Simulation summary

At the optB88-vdW//r²SCAN+rVV10 level, the reaction O-[C3H9Si]* + Hf(NMe2)4 → O-Hf(NMe2)3* + [C3H9Si]NMe2 (Hf(NMe2)4 = tetrakis(dimethylamido)hafnium) at a full inhibitor layer of (dimethylamino)trimethylsilane (bound by SiMe3(NMe2) + H* → SiC3H9* + C2H7N; 2.8 per nm²) on hydroxylated (0001) surface of wurtzite ZnO with 5.6 bridging OH groups per nm² (cell footprint 1.44 nm²) (remark: not checked against measurements; a higher saddle may lie on the way; from a constrained structure, not a true saddle; the polar slab has an unscreened field) shows a ΔE_TS (vs. separated reactants) of 2.47 eV and an activation barrier from the adsorbed state of 3.23 eV.